Calculated properties

Formula & Case & Functional & Remark & H–H bond length in the adsorbate [Å] \\
\hline
H2 adsorbed on the Al-terminated Al3Ta(110) surface pre-covered by 2.9 I nm⁻² & 1.4 nm² cell & rev-vdW-DF2 & - & 0.75 \\
H2 adsorbed on Al-terminated γ-TiAl(110) precovered with 17.5 Al per nm² & 1.37 nm² cell & rev-vdW-DF2 & an adsorbed state may be short-lived & 0.75 \\